DFT results

compound; symmetry; method; remark; result
tetragonal Ga2MgSe4; I-4; rev-vdW-DF2; -; directional harmonic mean hole mass ⟨1/m_h*⟩⁻¹ 0.381 m_e
Rb2Na2TiTe4; C222; PBEsol; -; directional harmonic mean hole mass ⟨1/m_h*⟩⁻¹ 0.790 m_e
Rb2YGaBr6; R-3; PBEsol; doubtful; directional harmonic mean hole mass ⟨1/m_h*⟩⁻¹ 0.744 m_e
tetragonal CdBeGeO4; I-4; LDA; -; directional harmonic mean hole mass ⟨1/m_h*⟩⁻¹ 2.086 m_e
rhombohedral NaCsH2; R3m; mBEEF; doubtful; directional harmonic mean hole mass ⟨1/m_h*⟩⁻¹ 1.107 m_e
rhombohedral Mg3Cd4Se2Te5; R3m; AM05; -; directional harmonic mean hole mass ⟨1/m_h*⟩⁻¹ 0.303 m_e
KBaAs; F-43m; SCAN; doubtful; directional harmonic mean hole mass ⟨1/m_h*⟩⁻¹ 1.272 m_e
cubic SrNaP; F-43m; optB88-vdW; doubtful; directional harmonic mean hole mass ⟨1/m_h*⟩⁻¹ 1.295 m_e
trigonal PtZrHfS6; P3m1; LDA; -; "directional harmonic mean hole mass ⟨1/m_h*⟩⁻¹ 0.958 m_e; G_Hill 38.54 GPa; VRH Young's modulus 93.76 GPa; C11 170.2 GPa; C12 41.05 GPa"
trigonal InGeCrF6; P3; LDA; doubtful; directional harmonic mean hole mass ⟨1/m_h*⟩⁻¹ 6.312 m_e
Cd4SnSiO8; I-4; PBEsol+D3(BJ); -; directional harmonic mean hole mass ⟨1/m_h*⟩⁻¹ 2.984 m_e
monoclinic TiSrBaTe4; P21/m; optB88-vdW; doubtful; directional harmonic mean hole mass ⟨1/m_h*⟩⁻¹ 0.392 m_e